{"formula": "K₂BaHgTe₂", "sg": "P3̄m1, No. 164", "xc": "r2SCAN+rVV10", "bulk modulus B_0 [GPa]": 22}
{"formula": "CoAlGeO₅(001) surface", "sg": "P1̄, No. 2", "case": "treated as non-magnetic", "xc": "r2SCAN", "surface energy σ [J/m2]": 1.80}